DFT results

CoFe5Mn2 (P4mm, No. 99)
functional: PBEsol+DMFT
largest long-lived d-shell local moment in the paramagnetic state: 2.495 μ_B
instantaneous d-shell moment (maximum over sites): 2.978 μ_B

MnLaSiN (P4/nmm, No. 129), ε = -3.6% along [001], all other strain components zero
functional: PBEsol+DMFT
largest long-lived d-shell local moment in the paramagnetic state: 1.355 μ_B
instantaneous d-shell moment (maximum over sites): 2.286 μ_B
mass enhancement factor: 3.483

MnMg3O4 (Pmmm, No. 47), +0.8% biaxial strain parallel to (010)
functional: PBEsol+DMFT
largest long-lived d-shell local moment in the paramagnetic state: 4.830 μ_B
instantaneous d-shell moment (maximum over sites): 4.846 μ_B

CuCoRhW (F-43m, No. 216)
functional: PBEsol+DMFT
largest long-lived d-shell local moment in the paramagnetic state: 0.462 μ_B
instantaneous d-shell moment (maximum over sites): 1.512 μ_B
mass enhancement factor: 1.421

chromium monoboride (CrB) (Cmcm, No. 63)
functional: PBEsol+DMFT
largest long-lived d-shell local moment in the paramagnetic state: 0.225 μ_B
instantaneous d-shell moment (maximum over sites): 1.872 μ_B
mass enhancement factor: 1.256

Au8V3Ta (Immm, No. 71)
functional: PBEsol+DMFT
largest long-lived d-shell local moment in the paramagnetic state: 2.669 μ_B
instantaneous d-shell moment (maximum over sites): 3.070 μ_B

titanium disulfide (TiS2) (P6_3/mmc, No. 194)
functional: PBEsol+DMFT
largest long-lived d-shell local moment in the paramagnetic state: 0.063 μ_B
instantaneous d-shell moment (maximum over sites): 1.453 μ_B
mass enhancement factor: 1.055

NaCu2VS4 (P-42m), +2.4% uniaxial strain along [110]
functional: PBEsol+DMFT
largest long-lived d-shell local moment in the paramagnetic state: 0.063 μ_B
instantaneous d-shell moment (maximum over sites): 1.700 μ_B